Crystal  Space group  Theory  Electronic density of states near the Fermi level (within about 0.2 eV) [states/eV per atom]  Directionally averaged bare plasma frequency [eV]  Direction-averaged ρλ [10⁻¹⁶ Ω m²]
ScPtCu  #63  r²SCAN  0.582  4.196  14.53